Computed values

At the r2SCAN+rVV10 level, Mg3TeSe2 (No. 9) shows an electron m* at 12° relative to the a axis of 0.21 m0, an effective electron mass in the b direction of 0.21 m0 and an electron m* at 12° relative to the a–b plane normal of 0.21 m0.

At the r2SCAN+U level, Li5Fe3Sn2O10 (No. 2) shows a conduction-band effective mass along a of 20 m0.

At the r²SCAN level, KCuP3O9 (No. 1) shows an electron effective mass along a direction 5° from [1−10] of 6.7 m0 and an electron effective mass along a direction 5° from [110] of 12 m0.

According to r²SCAN, Fr2Zn3F8 (C2/m) has an effective electron mass in the b direction of 0.41 m0, an electron effective mass along [001] of 0.43 m0 and an electron effective mass m* parallel to the reciprocal axis a* of 0.51 m0.